Calculated properties

rhombohedral Cl2SeSr2 (space group R-3m) by r²SCAN+rVV10 => E_exf per unit area 9.8 meV/Å², exfoliation energy per atom 33 meV per atom, exfoliation energy E_exf referenced to a more stable stacking sequence 14.9 meV/Å², monolayer ionization energy 6.67 eV
rhombohedral PS2Zr2 (space group R-3m) by r²SCAN+rVV10 => E_exf per unit area 20.8 meV/Å², exfoliation energy per atom 49 meV per atom, monolayer DOS at EF 0.33 per eV per atom, single-layer work function Φ 5.58 eV, single-layer thickness (outermost atoms, center to center) 6.02 Å
monoclinic Cl2IIn (space group C2/m) by r²SCAN+rVV10 => E_exf per unit area 11.4 meV/Å², exfoliation energy per atom 56 meV per atom, monolayer ionization energy 7.35 eV
monoclinic Al2Cl8Sr (space group P2/c) by r²SCAN+rVV10 => E_exf per unit area 8.5 meV/Å², exfoliation energy per atom 35 meV per atom, monolayer ionization energy 8.36 eV, monolayer EA 1.98 eV, single-layer thickness (outermost atoms, center to center) 4.97 Å
triclinic Mn3O12Se4 (space group P-1) by r²SCAN+U+rVV10 => E_exf per unit area 22.4 meV/Å², exfoliation energy per atom 46 meV per atom, monolayer ionization energy 6.03 eV, monolayer EA 4.96 eV
monoclinic Br4C6NaO2 (space group P21/c) by r²SCAN+rVV10 => E_exf per unit area 15.3 meV/Å², exfoliation energy per atom 35 meV per atom, monolayer ionization energy 5.20 eV, monolayer EA 4.59 eV
orthorhombic GeP2 (space group Pbam) by r²SCAN+rVV10 => E_exf per unit area 20.5 meV/Å², exfoliation energy per atom 60 meV per atom, monolayer ionization energy 5.79 eV, monolayer EA 4.21 eV
trigonal SnTe2 (space group P-3m1) by r²SCAN+rVV10 => E_exf per unit area 18.9 meV/Å², exfoliation energy per atom 94 meV per atom, single-layer work function Φ 5.33 eV, single-layer thickness (outermost atoms, center to center) 3.50 Å, strain ε of the layer when freed from the bulk -1.0 %
monoclinic S12Ta7 (space group C2/m) by r²SCAN+rVV10 => E_exf per unit area 25.8 meV/Å², exfoliation energy per atom 39 meV per atom, exfoliation energy E_exf referenced to a more stable stacking sequence 27.1 meV/Å², monolayer DOS at EF 0.41 per eV per atom, single-layer work function Φ 6.04 eV
monoclinic CrSe4Ti (space group P2/m) by r²SCAN+rVV10 => E_exf per unit area 22.1 meV/Å², exfoliation energy per atom 78 meV per atom, monolayer DOS at EF 0.32 per eV per atom, single-layer work function Φ 5.93 eV, net magnetisation M of the isolated layer 2.42 μB per formula unit
monoclinic Bi2O10Te2W (space group C2/c) by r²SCAN+rVV10 => E_exf per unit area 53.6 meV/Å², exfoliation energy per atom 122 meV per atom, monolayer ionization energy 6.15 eV
monoclinic MoO4Zn (space group C2/c) by r²SCAN+rVV10 => E_exf per unit area 26.3 meV/Å², exfoliation energy per atom 50 meV per atom, exfoliation energy E_exf referenced to a more stable stacking sequence 27.7 meV/Å², monolayer ionization energy 7.97 eV
monoclinic GdN3O9 (space group P21/c) by r²SCAN+rVV10 => E_exf per unit area 15.0 meV/Å², exfoliation energy per atom 17 meV per atom, monolayer ionization energy 8.58 eV, monolayer EA 4.71 eV
monoclinic BiGaS6Y2 (space group P21/m) by r²SCAN+rVV10 => E_exf per unit area 63.4 meV/Å², exfoliation energy per atom 157 meV per atom, E_exf (unrelaxed layer) 86.7 meV/Å², monolayer ionization energy 4.49 eV
PtRhS4 (space group C2/m) by r²SCAN+rVV10 => E_exf per unit area 47.6 meV/Å², exfoliation energy per atom 172 meV per atom, monolayer DOS at EF 0.77 per eV per atom, single-layer work function Φ 6.40 eV
orthorhombic H4O4P2Zn (space group Pmma) by r²SCAN+rVV10 => E_exf per unit area 18.1 meV/Å², exfoliation energy per atom 28 meV per atom, monolayer ionization energy 6.45 eV, monolayer EA 1.06 eV, single-layer thickness (outermost atoms, center to center) 7.27 Å